DFT (r2SCAN) gives a La$_{4}$CoNi(110) slab [No. 26] (no spin) a surface energy γ of 0.81 J/m².

r2SCAN+rVV10 predicts that a Sn$_{2}$TeSe(110) slab [No. 6] has a surface energy γ of 0.29 J/m².

r2SCAN+rVV10 gives an Ag$_{2}$CdSnSeS$_{3}$(10-1) slab [No. 7] a surface energy γ of 0.47 J/m².

DFT (r2SCAN) predicts that the (10-10) surface of SmMn6Sn4Ge2 [P6/mmm] has a surface energy γ of 0.98 J/m².

DFT (r2SCAN) predicts that the (100) surface of Ca3Al3N5 [P-1] has a surface energy γ of 1.36 J/m².

DFT (r2SCAN) predicts that a Ti$_{2}$ReB$_{2}$(201) slab [No. 127] has a surface energy γ of 3.38 J/m².

r2SCAN+rVV10 gives a ScPtGe(201) slab [No. 62] a surface energy γ of 1.72 J/m².

DFT (r2SCAN) predicts that an Au$_{2}$HgIn$_{2}$Sn(101) slab [No. 115] has a surface energy γ of 0.54 J/m².

DFT (r2SCAN) predicts that the (110) surface of half-Heusler ZrNiSn [F-43m] (no spin) has a surface energy γ of 2.03 J/m².

r2SCAN+rVV10 gives a MnIr$_{2}$(111) slab [No. 8] a surface energy γ of 2.80 J/m².

r2SCAN+rVV10 predicts that the (100) surface of BaIn4Se7 [Pc] has a surface energy γ of 0.50 J/m².

DFT-PBEsol gives a BaIn$_{2}$Ge$_{2}$(0001) slab [No. 164] a surface energy γ of 0.64 J/m².

DFT (r2SCAN) predicts that a (0001) slab of tricalcium silicate (Ca$_{3}$SiO$_{5}$) [No. 186] (remark: may be polar) has a surface energy γ of 1.41 J/m².

DFT (r2SCAN) gives an InGa$_{2}$Te$_{3}$(20-1) slab [No. 12] a surface energy γ of 0.03 J/m².

r2SCAN+rVV10 gives the (10-11) surface of KZn4P3 [R-3m] a surface energy γ of 0.63 J/m².

DFT (r2SCAN) predicts that a Ti$_{4}$CuO$_{2}$(10-14) slab [No. 166] has a surface energy γ of 1.77 J/m².

DFT (r2SCAN) predicts that a CaAgSb(101) slab [No. 62] has a surface energy γ of 0.73 J/m².

DFT-PBEsol gives a SrPd$_{2}$As$_{2}$(112) slab [No. 139] a surface energy γ of 0.78 J/m².

DFT (r2SCAN) gives a Tm$_{2}$Fe$_{17}$C$_{3}$(11-20) slab [No. 166] a surface energy γ of 2.21 J/m².

DFT (r2SCAN) gives a CdSnGeAsP(011) slab [No. 1] a surface energy γ of 0.50 J/m².

r2SCAN+rVV10 predicts that the (102) surface of SnBr2 [Pnma] has a surface energy γ of 0.22 J/m².

DFT (r2SCAN) gives a Pt$_{6}$Si$_{5}$(21-3) slab [No. 11] a surface energy γ of 1.58 J/m².

r2SCAN+rVV10 predicts that the (001) surface of AgIn5Se8 [P-42m] (remark: may be polar) has a surface energy γ of 0.42 J/m².

DFT-PBEsol gives a WGeAs(110) slab [No. 12] a surface energy γ of 1.68 J/m².

DFT (r2SCAN) predicts that a Nb$_{6}$AlSb(221) slab [No. 200] has a surface energy γ of 2.03 J/m².

DFT (r2SCAN) predicts that a chalcopyrite BeGeAs$_{2}$(211) slab has a surface energy γ of 1.00 J/m².

r2SCAN+D4 predicts that a ScAsTe(103) slab [No. 62] has a surface energy γ of 0.77 J/m².

DFT (r2SCAN) gives an Er$_{2}$Rh$_{12}$Ge$_{7}$(10-10) slab [No. 174] a surface energy γ of 1.79 J/m².

DFT (r2SCAN) gives an orthorhombic chromium vanadate(112) slab a surface energy γ of 1.02 J/m².

r2SCAN+rVV10 gives the (20-21) surface of Hg3AsF6 [P-31m] a surface energy γ of 0.37 J/m².

DFT (r2SCAN) gives a ScAgSn$_{2}$(212) slab [No. 123] a surface energy γ of 0.72 J/m².

r2SCAN+rVV10 gives a BaCaZnP$_{2}$(010) slab [No. 36] a surface energy γ of 0.90 J/m².